First-principles data

We ran HSE06 at r²SCAN's lattice on the Sn_Ga-H_i associate in wurtzite GaN (charge 0, Cs symmetry, local vibrational mode: the 2nd highest of 3) and found that its harmonic vibrational frequency (72-site supercell, single k-point) is 1329 cm^-1.
We ran r²SCAN+rVV10 on the band of the C-C stretch of CH bonded to two C and Hf (the higher in wavenumber of 2 such; 2 modes per cell) at the reacting site after the step N-H* + HfCp(NMe2)3 → N-Hf(C5H5)(NMe2)2* + HNMe2 on β-Si3N4(0001) covered with NH2 (6.0 nm⁻²) and NH (6.0 nm⁻²) (supercell cross-section 1.5 nm²) (remark: such values missed their lab check in r2SCAN+rVV10; the product may have lower forms) and found that its mean harmonic wavenumber weighted by IR intensity is 1392 cm^-1 and its vibrational wavenumber in the harmonic approximation with hydrogen exchanged for deuterium is 1365 cm^-1.
When the band of the antisymmetric Si-C stretch of CH3 bonded to Si (mixed with the rock of CH3 bonded to Si; one mode per cell) at the reacting site after the step SiMe3(NMe2) → SiMe3* + NMe2* on Al2O3(0001) (α phase, bare surface) (supercell cross-section 1.4 nm²) is calculated with r²SCAN+rVV10 (remark: such values missed their lab check in r2SCAN+rVV10; the product may have lower forms), the harmonic vibrational frequency is 678 cm^-1.
We ran r²SCAN+rVV10 on the band of the antisymmetric Si-C stretch of CH3 bonded to Si (mixed with the skeletal bend at Si bonded to two C and two O; rock of CH3 bonded to Si; one mode per cell) at the reacting site after the step O-H* + O-SiMe2(NMe2)* → (O)2SiMe2* + HNMe2 (earlier: SiMe2(NMe2)2 binds at O-H and loses NMe2 as HNMe2) on amorphous SiO2 with 4.1 OH per nm² (1.5 nm² cell) (remark: such values missed their lab check in r2SCAN+rVV10; one small patch, and a learned potential made the glass; the product may have lower forms) and found that its harmonic vibrational frequency is 827 cm^-1.
When a H_i center in 4H-SiC (4H polytype, charge +1, Cs symmetry, local vibrational mode: the 2nd highest of 3, a bend or wag of H across its bond to C) is calculated with PBEsol at r²SCAN's lattice (remark: may lie within the host's longitudinal optical band), the harmonic frequency is 953 cm^-1.
We ran r²SCAN+rVV10 on the band of the torsion of OH bonded to Ge (the higher in wavenumber of 2 such; one mode per cell) at the reacting site after the step O-H* + SiMe3(NMe2) → O-SiMe3* + HNMe2 on Ge(100)-(2×1), with one OH and one H on each dimer, and every OH on the same side of the row (1.3 nm² cell) (remark: the product may have lower forms) and found that its harmonic vibrational frequency is 435 cm^-1 and its vibrational wavenumber in the harmonic approximation with hydrogen exchanged for deuterium is 313 cm^-1.
We ran RPBE at r²SCAN's lattice on the Au_Si-B_Si associate in diamond cubic Si (charge 0, Cs but nearly C3v symmetry, local vibrational mode: the 2nd highest of 2) (remark: the ground state's spin is unsure; another spin is lower in r2SCAN) and found that its harmonic vibrational frequency (64-site supercell, single k-point) is 640 cm^-1.
We ran ωB97X-D3(BJ) on gaseous HCOF (name: formyl fluoride) and found that its ω_1 (harmonic, 6 modes in ascending order) is 674 cm^-1, its ω_2 (harmonic, 6 modes in ascending order) is 1048 cm^-1, its ω_3 (harmonic, 6 modes in ascending order) is 1103 cm^-1, its ω_4 (harmonic, 6 modes in ascending order) is 1373 cm^-1, its ω_5 (harmonic, 6 modes in ascending order) is 1918 cm^-1 and its ω_6 (harmonic, 6 modes in ascending order) is 3116 cm^-1.